First-principles data

## fluorinated β-Ga2O3(010), with 2.9 terminal F and 8.7 bridging F per nm², surface Ga atom (bonded to 5 O and F; 2.9 Å below the adsorbate-free surface's top heavy atom) beside reacted SiMe3Cl (split into C3H9Si (on F) and Cl (on Ga)), coverage 0.73 per nm²
r2SCAN ΔSCF on r2SCAN+rVV10 geometries results
remark: its lab check passed, but had no case like this; the surface is metastable, as it has a lower form; its calibration, in a metal, may not carry over; other products may be lower
EB(Ga 2p3/2) (adsorbate-free surface E_vac = 0, calibrated to one experimental line): 1124.61 eV